Simulation summary

film of W₂C(101) on t-HfO₂(101); r2SCAN+rVV10 (remark: this method failed a lab check: work of separation); work of separation W_sep 1.98 J/m2
film of MoP(0001) on NbGe₂(0001); r2SCAN+rVV10; work of separation W_sep 4.76 J/m2; smallest cross-interface atomic separation 2.46 Å; CPD -0.07 eV
I-42d AgGaTe2(110) on I-42d CdSnAs2(110); DFT-HSE06 (remark: not checked against measurements); valence band lineup (film measured from the substrate) 0.01 eV; conduction band lineup (film measured from the substrate) 0.89 eV
Fm-3m Ag(111) on P21/c Ba2TiO4(10-1); r2SCAN+rVV10 (remark: this method failed a lab check: work of separation); work of separation W_sep 0.80 J/m2